[ωB97M(2)//PBE0-D3(BJ)] gas-phase reaction Co(iPr-amd)2 → CoH(iPr-amd) + CH3CH(CH3)NC(CH3)NC(CH3)CH3, iPr-amd: N,N'-diisopropylacetamidinate (remark: not checked against measurements): enthalpy change for the reaction at 298 K = 249.5 kJ/mol
[r2SCAN+rVV10] initially bare NiSi(010), in the setting Pnma, whose b is the shortest axis, after adsorbing 14.2 Cl per nm², 1.13 nm² cell (remark: a rebuilt layer, which a real surface needn't reach; from a provisional projection; the starting surface has a lower form): initial-state average ICOHP of the back bonds to Si left unbroken, for surface Ni that gains 1 added Cl neighbors = -1.99 eV, avg. ICOHP (Ni–Si back bonds, intact), after modification, surface Ni bound to 1 added Cl = -2.07 eV
[HSE06-D3(BJ) on r2SCAN+rVV10 geometries] one N2 molecule on free-standing monolayer h-BN with a triangular nine-atom hole (six B and three N) whose 9 rim atoms each carry one H, at the bottom of the physisorption potential well: calculated Γ-point band gap (96-atom sheet supercell) = 4.64 eV
[ωB97M-V//r2SCAN+rVV10] surface-fluorinated β-Ga2O3(010), 11.6 F nm⁻², reaction Ga* + 3 F* + SiBr4(g) → Ga vacancy + GaF2Br(g) + SiFBr3(g) at a top Ga atom (originally bonded to 3 F and 2 O), 1.37 nm² surface cell (remark: r2SCAN+rVV10 missed its lab check on which materials etch; the surface is metastable, as it has a lower form): overall reaction energy, normalised to the number of atoms removed = 3.79 eV
[B3LYP-D4/C-PCM] 3rd TS of Si-O scission in SiO2 wet etching (etchant H3PO4, water solvent, cluster model Si(OH)3-OSiH3), 3 further explicit waters, etchant at 1 mol/L, associative path; at this point: Si-O breaks: Si(central)–O(leaving) bond length = 2.326 Å, magnitude of the imaginary wavenumber = 98 cm^-1
[transition-state theory on r2SCAN+rVV10] bare Ru(0001), reaction Ru(chd)(CO)3 → Ru(chd)(CO)2* + CO* (Ru(chd)(CO)3 = tricarbonyl(1,3-cyclohexadiene)ruthenium) at a full inhibitor layer of ethanol (bound by EtOH → C2H5O* + ½ H2; 5.7 per nm²), 1.57 nm² cell, gas at 10 Pa (remark: not checked against measurements; a spectator ligand has slipped on or left its metal; from a constrained structure, not a true saddle; the inhibitors move aside, over an unknown barrier; the top may be a constrained point on the way into the layer; with estimated vibrations): log10 k_r (reverse reaction, k_r in s⁻¹) at 250 °C = -9.8
[r2SCAN] tetragonal (P42/nmc) Hf0.5Zr0.5O2 with N on 6.25% of the anion sites and compensating vacancies on 3.12% of the O sites, stress-free, one quasi-random Hf16Zr16O58N4 cell (remark: not checked against measurements): shortest axis of the pseudocubic unit cell = 5.092 Å, length of the middle pseudocubic axis = 5.093 Å, pseudocubic long-axis length = 5.164 Å
[LDA] wurtzite ZnO with Mg on 66.7% of the cation sites, (0001) film at +2% biaxial strain, one quasi-random Mg32Zn16O48 cell, uniform polarization reversal through the layered hexagonal structure: spontaneous polarization P_s (half the switched charge along c) = 67.5 μC/cm²
[RPBE//rev-vdW-DF2] SiSiSi_ads on iridium (211) (remark: the same calculation in rev-vdW-DF2 missed its lab check; an adsorbate's atoms are at most weakly bonded to each other): formation energy ΔE_f with respect to gaseous SiH4 and H2 = -5.40 eV
[ωB97X-D3(BJ)] gaseous GaMe2(acac)⁺, doublet, cation of: (acetylacetonato)dimethylgallium: Hirshfeld charge on Ga = 0.61 e, least positive Hirshfeld charge on one methyl ligand = 0.01 e, most positive net charge on a single CH3 ligand from Hirshfeld population analysis = 0.23 e, Hirshfeld charge on the acac ligand = 0.15 e, Hirshfeld spin density on Ga = 0.12, lowest methyl ligand spin population (Hirshfeld) = 0.10
[r2SCAN on HSE06 geometries] diamond cubic silicon (space group Fd-3m), substitutional Mg dopant (Mg(Si)), charge 0, spin 1, about C3v symmetry, nucleus: Mg with 4 Si at 2.49 to 2.61 Å, part of the defect, 2.58 Å from the atom with the most spin (remark: rough, as it's sensitive to the k-mesh): e²qQ/h for ²⁵Mg = -11.6 MHz
[r2SCAN-D4//PBE0-D3(BJ)] gas-phase reaction Al(N(CH3)2)2(CH3O) → Al(N(CH3)2)(CH3N)(CH3O) + CH3 (remark: not checked against measurements): enthalpy change for the reaction at 298 K = 326.3 kJ/mol
[LAK on r2SCAN geometries] amorphous phase of In-Ga-Zn-O with 3:1:1 cation stoichiometry, Zn atom (bonded to 5 O; 3.14 Å from the defect) at an O vacancy holding two H (charge +2; as one H on metal and a hydroxyl; the missing O was bonded to 2 In and 2 Zn; nearest metals In at 2.0 Å, Zn at 2.2 Å, In at 2.4 Å, Zn at 2.7 Å and Zn at 3.1 Å) (remark: such values missed their lab check; a learned potential made the glass): ⁶⁷Zn quadrupole coupling constant (C_Q) = -26.7 MHz
[PBE0-D3(BJ)//ωB97X-D3(BJ)] gaseous WF2Cl4, name: tetrachlorodifluorotungsten (remark: not checked against measurements): vertical ionization energy = 11.07 eV, AIE = 10.34 eV, EA (vertical) = 3.86 eV, adiabatic electron affinity = 4.07 eV, vertical detachment energy (VDE) of the anion = 4.28 eV
[r2SCAN+rVV10 on r2SCAN geometries] an extra Ca atom in amorphous SiO2, charge +2, Fermi level at mid-gap, mean over cells' lowest sites (remark: not checked against measurements; a learned potential made the glass): incorporation energy with respect to bulk Ca = -2.20 eV, E_sol (ref. free Ca atom) = -4.43 eV
[r2SCAN on r2SCAN+rVV10 geometries] a-SiOC (9 at.% C, H-free, Si42C10O64 supercell), one NH3 molecule, at the bottleneck of one simulation cell, within a ring of 9 Si and 9 O, centered 2.39 Å from the nearest atom of the unperturbed glass, shortest contact H···O 2.17 Å (remark: not checked against measurements; the glass is a bond-switching model; for the intact gas, which may also react with the glass): activation energy for permeation, from the gas phase to the top of the easiest path through the glass = 0.20 eV, activation energy for diffusion, from the most stable site to the top of the easiest path through the glass = 1.07 eV
[PBEsol ΔSCF on HSE06 geometries] amorphous HfO2 on amorphous In2O3, O atom (bonded to 1 H at 0.98 Å and 2 In at 2.05 to 2.15 Å; bonded to the added H; 2.9 Å into the amorphous In2O3 from the interface) at an O vacancy with added 2 H (charge +4; 0.3 Å into the amorphous In2O3 from the interface) in a stack (remark: atoms' shifts narrowly missed their lab check; one small model of the interface; includes a wider rearrangement of the stack; atoms move off their sites; the passivant doesn't stay bonded at the defect): defect-induced shift in the O 1s binding energy of the same atom = 2.44 eV, O 1s ΔBE, initial-state part (with defect minus without, same atom) = 1.57 eV, final-state term of ΔE_B(O 1s) relative to the same atom in the defect-free model = 0.87 eV
[rev-vdW-DF2] elementary step RhCl(PF3)2* → RhCl(PF3)* + PF3* on Rh(111) at an Cl precoverage of 6.4 nm⁻², surface cell area 1.57 nm² (remark: the saddle has no imaginary mode on a rigid slab; the saddle is mainly another motion than the bond's breaking): Rh-P bond length in the transition state (breaking bond) = 3.70 Å, net atomic Bader charges summed over the adsorbate in the transition state = -0.06 e, E_ZPE(TS) − E_ZPE(IS) = -0.04 eV
[B3LYP-D4/C-PCM] third transition state in the aqueous cleavage of the Si-Si bond of SiF3-SiH3 (a cluster model of silicon) by F⁻, 3 further explicit waters, etchant at 1 mol/L, associative path; at this point: Si-Si breaks and 2 H transfers: interatomic distance r(Si-Si) for the bond to the departing group = 3.440 Å, magnitude of the imaginary wavenumber = 73 cm^-1
[harmonic transition-state theory on r2SCAN+rVV10//rev-vdW-DF2] elementary step CHCHCH* → C2H2* + CH* on Si-terminated PtSi(011) (b < a < c setting) (remark: the same calculation in rev-vdW-DF2 missed its lab check on barriers; the surface itself rearranges): log10 of the forward rate constant in s⁻¹ at 200 °C = -13.9, log10 of the forward rate constant in s⁻¹ at 300 °C = -9.2, log10 of the forward rate constant in s⁻¹ at 400 °C = -5.8, log₁₀(k_−1/s⁻¹), reverse step, per site with θ = 1 for each reacting adsorbate, T = 300 °C = 1.6
[PBEsol on HSE06 geometries] amorphous ZrO2 film on amorphous Al2O3, model's 41 O atoms bonded to three Zr in the amorphous ZrO2 in a stack (remark: atoms' shifts narrowly missed their lab check; one small model of the interface): mean initial-state O 1s BE shift vs. the mean line inside the a-ZrO2 = -0.04 eV, lowest initial-state contribution to the oxygen 1s chemical shift from the mean peak position inside the amorphous ZrO2 = -0.39 eV, maximum initial-state O 1s XPS chemical shift, measured from the mean peak position inside the amorphous ZrO2 = 0.43 eV
[PBEsol] MoSi2 (space group I4/mmm), C11b structure, under a constant hydrostatic pressure of 8 GPa, in shear on (110) along [1-11], other stresses relaxed, stress and strain counted from the hydrostatic state (remark: not checked against measurements): τ_ideal (true shear stress, first peak) = 32.4 GPa, engineering shear strain at peak shear stress = 24.5 %
[HSE06] V_N in an a-HfO2 stack with TiN(111) electrodes on both sides and 5.2 excess O/nm², in the electrode, 3.6 Å from interface 1, coordinated by 6 Ti, 8.6×10¹³ cm⁻² (remark: one site in one model; run without spin; only its sign was checked against measurements): change in electron barrier height, ΔΦ_B,n (positive = higher EWF) = -0.02 eV
[rev-vdW-DF2] reaction RuF* + H* → Ru* + HF* on Ru/Si-terminated CsCl-type RuSi(110) (remark: this method puts whole depositions too far uphill): Δ_rE for separately adsorbed species = 1.02 eV